Computed values

| formula | system | theory | remark | net Ni GPC at 400 °C [atoms/nm²] | net Si GPC at 400 °C [atoms/nm²] |
|---|---|---|---|---|---|
| thermal ALD of Ni2Si on Ni-terminated δ-Ni2Si(100) (axes b < a < c) from Ni(iPr-dad)2, then SiH4, then H2 | doses: 10 Pa for 2 s then 100 Pa for 10 s then 100 Pa for 10 s, with 5 s purges, iPr-dad: 1,4-diisopropyl-1,4-diazabutadiene | a mean-field microkinetic model on RPBE//rev-vdW-DF2 (worse than guessing on published processes) | this model missed its lab check; growth from the precursor alone may be false; the model has no sink for the precursor's carbon, so any that stays limits growth; saturation is unsure, as dense layers rebuild the surface; no growth of Ni2Si; that may be false, as this functional puts deposition too far uphill | 0.00 | 0.00 |